Computed values

Q: What does HSE give for TaWN2(1 1 0) (space group Cmc21) (film thickness 4.1 Å)?
A: The density of states within about 0.2 eV of the Fermi level is 0.343 states/eV per atom.

Task: estimate the PBEsol+DMFT result for Ta2Mn3Si(10-10) (space group P63/mmc) (film thickness 8.3 Å).
Answer: largest lasting moment of a d shell in the paramagnet 3.069 μB and largest instantaneous moment of a d shell 3.328 μB

Task: estimate the PET-OMat-S (machine-learned potential) result for the Ga_Zn defect (8-fold site) in Ca2Ag4Zn3Al (space group C222) (1 out of 9).
Answer: substitution energy -0.1 eV

Task: estimate the r²SCAN result for Pt substituting for Au in Pd5Au2Cu (space group I4/mmm) (25% Pt) (remark: doubtful: the k-mesh, or the interpolation on it, may be too coarse).
Answer: density of states within about 0.4 eV of the Fermi level 1.024 states/eV per atom

Task: estimate the r²SCAN result for Rb2NbO3F (space group I4mm).
Answer: volume 17 Å³/atom

Q: What does DFT-LDA give for purple plague (AuAl2)?
A: The density of states within about 0.4 eV of the Fermi level is 0.291 states/eV per atom.

Task: estimate the HSE result for the N_i^0 defect in CsCl-type CaPd (space group Pm-3m) (simulation box of 32 atoms).
Answer: density of states within about 0.4 eV of the Fermi level 0.293 states/eV per atom

Q: What does GGA-PBEsol give for MgLaCu2Al(1 0 0) (space group I-4m2) (film thickness 4.1 Å)?
A: The surface energy is 1.2 J/m2.